{"compound": "a parallel bilayer of PtSe2 on HfS2 in AbC BcA stacking", "system": "sites lettered from the bottom, anions in capitals, strained to a common lattice", "method": "optB86b-vdW", "remark": "not checked against measurements; sensitive to the choice of valence shells", "energy relative to AbC AbC stacking [meV per unit cell]": 17.05, "interlayer spacing between the facing atomic planes [Å]": 3.083}
{"compound": "parallel bilayer of PtS2 midway between AbC AbC and AbC BcA stacking", "system": "sites labeled bottom to top, uppercase for anions and lowercase for cations", "method": "HSE06-D3(BJ) on r2SCAN+rVV10 geometries", "remark": "not checked against measurements; sensitive to the layer spacing, which this method didn't relax", "energy relative to AbC AbC stacking [meV per unit cell]": 71.40}
{"compound": "parallel bilayer of HfS2 on ZrS2 with its upper layer shifted 7/12 of the cell's long diagonal from AbC CaB stacking", "system": "sites lettered from the bottom, anions in capitals, strained to a common lattice, AbC AbC is at 1/3", "method": "r2SCAN+rVV10", "remark": "not checked against measurements", "energy relative to AbC AbC stacking [meV per unit cell]": 24.32, "interlayer spacing between the facing atomic planes [Å]": 3.169, "electrostatic potential step (vacuum above minus below) [mV]": 14.7}
{"compound": "parallel heterobilayer of HfSe2 on ZrSe2 with AbC BcA stacking", "system": "anion positions in capital letters, lowest plane first, strained to remove the lattice mismatch", "method": "r2SCAN+rVV10", "remark": "not checked against measurements", "energy relative to AbC AbC stacking [meV per unit cell]": 26.01, "interlayer spacing between the facing atomic planes [Å]": 3.253, "electrostatic potential step (vacuum above minus below) [mV]": 18.2, "interlayer shear mode of rigid layers [cm-1]": 9.6, "interlayer breathing mode of rigid layers [cm-1]": 28.0, "electron transfer from the lower layer to the upper [×10¹² cm⁻²]": -0.47}